DFT results

| compound | space group | system | theory | remark | result |
|---|---|---|---|---|---|
| Zr₂TaIn | P4/mmm, #123 | - | HSE06 hybrid DFT | - | heat of formation -0.17 eV atom⁻¹ |
| tetragonal scheelite BiVO4 | I41/a | +2% uniaxial strain along [001], other dimensions held | r2SCAN+D3(BJ) | - | ΔE vs. the undeformed cell 2.864 meV/atom; stress along the uniaxial loading direction (positive for tension) 3.547 GPa |
| Ti₂Nb₂CN₃ | Imm2, #44 | - | PET-OMat-S (machine-learned potential) | without LO-TO splitting | highest phonon wavenumber at q = 0 (without LO–TO splitting) 654 1/cm |
| MgPtNiAl | F4̄3m, #216 | - | PET-OMat-S (machine-learned potential) | without LO-TO splitting | highest phonon wavenumber at q = 0 (without LO–TO splitting) 328 1/cm |